Pt(111) (clean surface), tricarbonyl(cycloheptatriene)molybdenum adsorbed, surface cell area 1.07 nm²
functional: r²SCAN+rVV10
remark: a lower, reacted state exists; crowded by its periodic images; its electronic state is in doubt; the adsorbed molecule has a nearly broken bond
shift in the slab cell's dipole moment caused by adsorption (positive end towards vacuum counted as positive): 0.58 e Å
adsorption-induced change in work function, ΔW: -0.98 eV
ΔZPE for adsorption: -0.05 eV
harmonic ΔS of adsorption at 250 °C and 1 bar: -261 J/(mol K)

clean (001) surface of C54-TiSi₂, tetraisopropoxohafnium adsorbed, surface cell area 1.57 nm²
functional: r²SCAN+rVV10
remark: includes a rearrangement of the surface; the slab has a lower form
shift in the slab cell's dipole moment caused by adsorption (positive end towards vacuum counted as positive): 0.44 e Å
adsorption-induced change in work function, ΔW: -0.53 eV
ΔZPE for adsorption: 0.03 eV
harmonic ΔS of adsorption at 250 °C and 1 bar: -295 J/(mol K)

amorphous Al₂O₃ surface bearing 7.2 OH groups per nm², Hf(NO3)4 adsorbed, surface cell area 1.11 nm²
functional: r²SCAN+rVV10
remark: includes a surface proton's move; one patch of a glass that a learned potential made; the slab has a lower form
shift in the slab cell's dipole moment caused by adsorption (positive end towards vacuum counted as positive): -0.63 e Å
ΔZPE for adsorption: 0.12 eV
harmonic ΔS of adsorption at 250 °C and 1 bar: -231 J/(mol K)

TiN(111) capped by 1 ML O in the next-layer N positions, with one in three O bearing H, MoF6 adsorbed, surface cell area 0.93 nm²
functional: r²SCAN+rVV10
remark: includes a rearrangement of the surface
shift in the slab cell's dipole moment caused by adsorption (positive end towards vacuum counted as positive): -1.17 e Å
adsorption-induced change in work function, ΔW: 2.27 eV
ΔZPE for adsorption: 0.00 eV
harmonic ΔS of adsorption at 250 °C and 1 bar: -162 J/(mol K)

amorphous Si₃N₄ with surface densities of 4.3 NH₂ and 4.3 NH per nm², CF3COOH adsorbed, surface cell area 1.16 nm²
functional: r²SCAN+rVV10
remark: one patch of a glass that a learned potential made; the slab has a lower form
shift in the slab cell's dipole moment caused by adsorption (positive end towards vacuum counted as positive): -0.47 e Å
ΔZPE for adsorption: -0.01 eV
harmonic ΔS of adsorption at 250 °C and 1 bar: -178 J/(mol K)

amorphous HfO₂ surface bearing 6.7 OH groups per nm², tricarbonyl(2,3-dimethylbutadiene)ruthenium adsorbed, surface cell area 1.19 nm²
functional: r²SCAN+rVV10
remark: one patch of a glass that a learned potential made
shift in the slab cell's dipole moment caused by adsorption (positive end towards vacuum counted as positive): -0.07 e Å
ΔZPE for adsorption: 0.03 eV
harmonic ΔS of adsorption at 250 °C and 1 bar: -199 J/(mol K)

(2×1)-reconstructed Si(100) with each dimer capped by one OH and one H (OH groups all on the same side of the row), HfCl4 adsorbed, surface cell area 1.18 nm²
functional: r²SCAN+rVV10
shift in the slab cell's dipole moment caused by adsorption (positive end towards vacuum counted as positive): -0.81 e Å
ΔZPE for adsorption: 0.05 eV
harmonic ΔS of adsorption at 250 °C and 1 bar: -185 J/(mol K)

Cu(111) (clean surface), MoOCl4 adsorbed, surface cell area 0.88 nm²
functional: r²SCAN+rVV10
shift in the slab cell's dipole moment caused by adsorption (positive end towards vacuum counted as positive): -0.13 e Å
adsorption-induced change in work function, ΔW: 0.29 eV
ΔZPE for adsorption: 0.00 eV
harmonic ΔS of adsorption at 250 °C and 1 bar: -173 J/(mol K)

methylated amorphous SiO2 (a model of SiOCH), with 2.8 Si-CH3 and 1.4 OH per nm², pyridine adsorbed, 1.45 nm² cell
functional: r²SCAN+rVV10
remark: one patch of a glass that a learned potential made; the slab may have a lower form
shift in the slab cell's dipole moment caused by adsorption (positive end towards vacuum counted as positive): 0.23 e Å
ΔZPE for adsorption: 0.04 eV
harmonic ΔS of adsorption at 250 °C and 1 bar: -160 J/(mol K)

bare W(110), p-toluidine adsorbed, 1.13 nm² cell
functional: r²SCAN+rVV10
shift in the slab cell's dipole moment caused by adsorption (positive end towards vacuum counted as positive): 0.83 e Å
adsorption-induced change in work function, ΔW: -1.34 eV
ΔZPE for adsorption: -0.06 eV
harmonic ΔS of adsorption at 250 °C and 1 bar: -235 J/(mol K)

H-capped germanium (100)-(2×1) surface, one H on each atom of the dimers, BCl3 adsorbed, surface cell area 1.28 nm²
functional: r²SCAN+rVV10
shift in the slab cell's dipole moment caused by adsorption (positive end towards vacuum counted as positive): -0.43 e Å
ΔZPE for adsorption: 0.01 eV
harmonic ΔS of adsorption at 250 °C and 1 bar: -156 J/(mol K)

Rh(111) (clean surface), H2 adsorbed, surface cell area 0.99 nm²
functional: r²SCAN+rVV10
remark: r2SCAN+rVV10's magnetism here may be an artefact; the adsorbed molecule has a nearly broken bond
shift in the slab cell's dipole moment caused by adsorption (positive end towards vacuum counted as positive): 0.10 e Å
adsorption-induced change in work function, ΔW: -0.19 eV
ΔZPE for adsorption: 0.06 eV
harmonic ΔS of adsorption at 250 °C and 1 bar: -98 J/(mol K)